DFT results

Q: What does r2SCAN+rVV10 give for ThNI in P4/nmm, no. 129 (for T = 300 K)?
A: The median vg (heat carriers, lowest-κ direction) is 0.66 km s⁻¹ and the median relaxation time τ of the heat carriers in the most thermally resistive direction is 19 ps.